Simulation summary

transition-state theory on r2SCAN+rVV10 predicts that the reaction Ru(tmm)(CO)3 → Ru(CO)3* + tmm* (Ru(tmm)(CO)3 = tricarbonyl(trimethylenemethane)ruthenium) on bare W(110) (1.13 nm² cell, gas at 10 Pa) (remark: this method missed its lab check on sticking probabilities; a higher saddle may lie on the way; the adsorbed molecule has a nearly broken bond; with estimated vibrations) has a log10 of the prefactor of the reaction from the adsorbed state in s⁻¹ at 250 °C of 13.5 and a log k (base 10, k in s⁻¹) for the surface reaction from the adsorbed state at 250 °C of 3.3.
transition-state theory on r2SCAN+rVV10 gives the reaction O-H* + Hf(MeCp)2Me(OMe) → O-Hf(MeCp)2Me* + MeOH (Hf(MeCp)2Me(OMe) = methoxo(methyl)bis(methylcyclopentadienyl)hafnium) at a full inhibitor layer of butylphosphonic acid (bound by BuPO3H2 + OH* → PC4H10O3* + H2O; 3.4 per nm²) on non-crystalline SiO₂ with 4.1 surface OH groups per square nanometer (1.45 nm² periodic slab, gas held at 10 Pa) (remark: not checked against measurements; a higher saddle may lie on the way; a spectator ligand has slipped on or left its metal; an unconfirmed saddle; one patch of a glass that a learned potential made; the slab has a lower form; with estimated vibrations) a log10 of the prefactor of the reaction from the adsorbed state in s⁻¹ at 250 °C of 10.1 and a log k (base 10, k in s⁻¹) for the surface reaction from the adsorbed state at 250 °C of -21.6.
transition-state theory on r2SCAN+rVV10 predicts that the reaction HfCp(NMe2)3 → Hf(C5H5)(NMe2)2* + NMe2* (HfCp(NMe2)3 = (cyclopentadienyl)tris(dimethylamido)hafnium) at a full inhibitor layer of isopropanol (bound by iPrOH → C3H7O* + ½ H2; 3.8 per nm²) on Ru(0001) (clean surface) (1.57 nm² periodic slab, gas held at 10 Pa) (remark: not checked against measurements; from a constrained structure, not a true saddle; the inhibitors move aside, over an unknown barrier; with estimated vibrations) has a log10 of the prefactor of the reaction from the adsorbed state in s⁻¹ at 250 °C of 8.4 and a log k (base 10, k in s⁻¹) for the surface reaction from the adsorbed state at 250 °C of -13.9.
transition-state theory on r2SCAN+rVV10 gives the reaction O-[C3H9Si]* + MoO2Cl2 → O-MoOCl2(O[C3H9Si])* at a full inhibitor layer of (dimethylamino)trimethylsilane (bound by SiMe3(NMe2) + H* → SiC3H9* + C2H7N; 3.4 per nm²), less one molecule per cell, on (OH + H)/Si(100)-(2×1) (1 OH and 1 H per dimer, all OH on the same side of the row) (1.18 nm² periodic slab, gas held at 10 Pa) (remark: not checked against measurements; with estimated vibrations) a log10 of the prefactor of the reaction from the adsorbed state in s⁻¹ at 400 °C of 13.2 and a log k (base 10, k in s⁻¹) for the surface reaction from the adsorbed state at 400 °C of 1.0.
transition-state theory on r2SCAN+rVV10 gives the reaction AlEt3 → AlEt2* + Et* (AlEt3 = triethylaluminium) on Mo(110) (clean surface) (1.12 nm² periodic slab, gas held at 10 Pa) (remark: this method missed its lab check on sticking probabilities) a log10 of the prefactor of the reaction from the adsorbed state in s⁻¹ at 250 °C of 13.0 and a log k (base 10, k in s⁻¹) for the surface reaction from the adsorbed state at 250 °C of 11.9.
transition-state theory on r2SCAN+rVV10 gives the reaction MoCl5 → MoCl4(NH)* + Cl* (in which its Mo-Cl bond parts, with what it took from the surface in brackets) on AlN(0001) with every outermost Al atom capped, 75% by NH₂ and 25% by NH₃ (1.00 nm² periodic slab, gas held at 10 Pa) (remark: this method missed its lab check on sticking probabilities; includes a surface proton's move; other bonds change too; the polar slab has an unscreened field; with estimated vibrations) a log10 of the prefactor of the reaction from the adsorbed state in s⁻¹ at 250 °C of 13.6 and a log k (base 10, k in s⁻¹) for the surface reaction from the adsorbed state at 250 °C of -1.1.
transition-state theory on r2SCAN+rVV10 predicts that the reaction [C6H6N]* + TiCl4 → Cl* + [C6H6N]TiCl3 at a full inhibitor layer of aniline (bound by aniline + OH* → C6H6N* + H2O; 2.7 per nm²) on non-crystalline TiO₂ with 4.1 surface OH groups per square nanometer (1.46 nm² periodic slab, gas held at 10 Pa) (remark: not checked against measurements; a lower path may exist; from a constrained structure, not a true saddle; one patch of a glass that a learned potential made; the products lie above the transition state; the top may be a constrained point on the way into the layer; with estimated vibrations) has a log10 of the prefactor of the reaction from the adsorbed state in s⁻¹ at 250 °C of 12.2 and a log k (base 10, k in s⁻¹) for the surface reaction from the adsorbed state at 250 °C of -0.8.
transition-state theory on r2SCAN+rVV10 predicts that the reaction HfCp(NMe2)3 → Hf(C5H5)(NMe2)2* + NMe2* (HfCp(NMe2)3 = (cyclopentadienyl)tris(dimethylamido)hafnium) at a full inhibitor layer of 2,2,6,6-tetramethyl-3,5-heptanedione (enol) (bound by Hthd → C11H19O2* + ½ H2; 1.3 per nm²) on Cu(111) (clean surface) (1.48 nm² periodic slab, gas held at 10 Pa) (remark: not checked against measurements; an unconfirmed saddle; the inhibitors move aside, over an unknown barrier; with estimated vibrations) has a log10 of the prefactor of the reaction from the adsorbed state in s⁻¹ at 250 °C of 9.8 and a log k (base 10, k in s⁻¹) for the surface reaction from the adsorbed state at 250 °C of -8.0.
transition-state theory on r2SCAN+rVV10 gives the reaction OH* + PhSH → SPh* + H2O (PhSH = benzenethiol) on non-crystalline HfO₂ with 6.7 surface OH groups per square nanometer (1.19 nm² periodic slab, gas held at 10 Pa) (remark: this method missed its lab check on sticking probabilities; an approximate top, which may be no true saddle; one patch of a glass that a learned potential made; with estimated vibrations) a log10 of the prefactor of the reaction from the adsorbed state in s⁻¹ at 250 °C of 12.1 and a log k (base 10, k in s⁻¹) for the surface reaction from the adsorbed state at 250 °C of 12.0.
transition-state theory on r2SCAN+rVV10 gives the reaction [C4H9S]* + Ru(tmm)(CO)3 → [C4H9S]Ru(tmm)(CO)2* + CO (Ru(tmm)(CO)3 = tricarbonyl(trimethylenemethane)ruthenium) at a full inhibitor layer of butanethiol (bound by BuSH + OH* → C4H9S* + H2O; 3.1 per nm²) on amorphous Ta2O5 with 4.7 OH per nm² (1.27 nm² cell, gas at 10 Pa) (remark: not checked against measurements; an unconfirmed saddle; one patch of a glass that a learned potential made; the slab has a lower form; with estimated vibrations) a log10 of the prefactor of the reaction from the adsorbed state in s⁻¹ at 250 °C of 12.6 and a log k (base 10, k in s⁻¹) for the surface reaction from the adsorbed state at 250 °C of -5.7.
transition-state theory on r2SCAN+rVV10 gives the reaction N-H* + Hf(OtBu)4 → N-Hf(OtBu)3* + tBuOH (Hf(OtBu)4 = tetrakis(tert-butoxo)hafnium) at a full inhibitor layer of acetylacetone (enol) (bound by Hacac + NH2* → C5H7O2* + NH3; 3.4 per nm²) on amorphous Si₃N₄, surface groups: 4.3 NH₂/nm² + 4.3 NH/nm² (1.16 nm² periodic slab, gas held at 10 Pa) (remark: not checked against measurements; crowded by its periodic images; from a constrained structure, not a true saddle; its edge-sharing tetrahedra may be unusually reactive; one patch of a glass that a learned potential made; other bonds change too; the slab has a lower form; with estimated vibrations) a log10 of the prefactor of the reaction from the adsorbed state in s⁻¹ at 250 °C of 10.0 and a log k (base 10, k in s⁻¹) for the surface reaction from the adsorbed state at 250 °C of -65.5.
transition-state theory on r2SCAN+rVV10 predicts that the reaction Mo(PhEt)2 → C16H19Mo* + H* (by C-H scission, with the H going to the surface's N; Mo(PhEt)2 = bis(ethylbenzene)molybdenum) on bare TiN(100) (1.16 nm² cell, gas at 10 Pa) (remark: this method missed its lab check on sticking probabilities; crowded by its periodic images; with estimated vibrations) has a log10 of the prefactor of the reaction from the adsorbed state in s⁻¹ at 250 °C of 12.4 and a log k (base 10, k in s⁻¹) for the surface reaction from the adsorbed state at 250 °C of 2.4.
transition-state theory on r2SCAN+rVV10 predicts that the reaction O-H* + Mo(PhEt)2 → O-Mo(PhEt)(PhEt·H)* (Mo(PhEt)2 = bis(ethylbenzene)molybdenum) at a full inhibitor layer of acetylacetone (enol) (bound by Hacac + OH* → C5H7O2* + H2O; 3.6 per nm²), less one molecule per cell, on non-crystalline Al₂O₃ with 7.2 surface OH groups per square nanometer (1.11 nm² periodic slab, gas held at 10 Pa) (remark: not checked against measurements; a lower path may exist; an unconfirmed saddle; crowded by its periodic images; one patch of a glass that a learned potential made; the slab has a lower form; with estimated vibrations) has a log10 of the prefactor of the reaction from the adsorbed state in s⁻¹ at 250 °C of 12.2 and a log k (base 10, k in s⁻¹) for the surface reaction from the adsorbed state at 250 °C of -17.4.